HSE06 gives Al2CoFe (space group I4/mmm) a theoretical Eg of 0.00 eV. PET-OMat-S (machine-learned potential) gives CrPd9Sc2 (space group P4/mmm) an E_f of -0.59 eV atom⁻¹. SevenNet-l3i5 (machine-learned potential) gives FeCoNi2 (space group Pmmm) a compression modulus of 194 GPa. LDA gives Ag2Al5Cu3 (space group Cm) (-2.4% biaxial strain in the (100) plane) an electronic density of states near the Fermi level (within about 0.2 eV) of 0.226 states/eV per atom. rVV10 gives MgHg2ZnTe4 (space group P-4m2) (+1% uniaxial strain along [001]) a theoretical direct band gap of 0.154 eV. LDA predicts that Zn2Cd2SSe3 (space group P-421m) has a CBM effective mass of 0.08 m0. rev-vdW-DF2 gives GeIn2MgO5 (space group P3m1) a volume per atom of 12.8 A^3/atom. PBEsol predicts that Fe2PtNiN (space group P4/mmm) (at 5 GPa) has a lattice constant a of 3.769 angstrom, a lattice parameter c of 3.761 angstrom, a volumetric mass density of 11.80 g/cm3, an average nearest-neighbor distance of 2.038 angstrom, a shortest N–X distance (X in the first shell) of 1.880 angstrom and a maximum distance from N to its first-shell neighbors of 1.884 angstrom.